First-principles data

| formula | system | functional | remark | result |
|---|---|---|---|---|
| vacuum-separated ZrO2 (011) slab containing 12 cation planes and constructed from the non-centrosymmetric orthorhombic structure (space group Pca2_1) | polar axis c, with 1 × (F⁻ added on the positive face and O replaced by F on the negative face) per 38 Å² cell | PBEsol on r2SCAN+rVV10 geometries | not checked against measurements; the bare film is only metastable | ΔE per added surface charge pair vs. the bare slab (HF consumed, H2O released, ΔE < 0 is favorable) -4.457 eV |
| unsupported (111) nanosheet comprising 5 cationic layers of orthorhombic Pbcn-Hf0.5Zr0.5O2 | indexed on a 4.9 × 5.7 × 5.2 Å cell, Hf and Zr in alternate planes, with 2 × (O replaced by 2 F) on each face per 48 Å² cell | one-shot HSE06 on r2SCAN+rVV10 orbitals and geometries | not checked against measurements; the bare film is only metastable | E(products) − E(reactants) per O replaced by 2 F when the clean slab reacts with HF and liberates H2O -2.348 eV; ionisation energy change ΔIE from the bare film (bulk band-edge reference, two-face average) 1.40 eV |